Compound, Symmetry, Theory, Minimum distance from Zr to its nearest neighbors [Å], Longest Zr–neighbour distance in the first coordination sphere [Å]
PbZrO3, P21/m, r2SCAN meta-GGA, 2.056, 2.363
ZrTeS4, P2/m, HSE06+D3, 2.565, 2.571
HfZrV10, C2/m, r2SCAN meta-GGA, 2.726, 3.123
ZrSe2I2, C2/m, r2SCAN+D3(BJ), 2.735, 3.057
ZrS3, P21/m, r2SCAN+D3(BJ), 2.605, 2.722
Zr2TaNbO8F2, P2, HSE06 hybrid DFT, 2.020, 2.401